First-principles data

Crystal & Case & Theory & Remark & N 1s core-level binding energy relative to EF (calibrated against one experimental peak) [eV] & ΔBE(N 1s) vs. the substrate peak [eV] & ΔBE_final(N 1s) vs. substrate peak [eV] \\
\hline
adsorbate-free cubic-phase TaN(100) with structural distortion & N atom (bonded to 2 C and Zr) of intact adsorbed Zr(NEtMe)4, surface concentration Γ = 0.65 nm⁻² & r2SCAN ΔSCF on r2SCAN+rVV10 geometries & its lab check passed, but had no case like this; the thin slab distorts; the surface is metastable, as it has a lower form; the slab is probably too thin, so it may be 0.4 eV off; the hole is probably overscreened in this small cell; a charge-transfer final state, so the main line may lie higher & 398.76 & 0.34 & 1.46 \\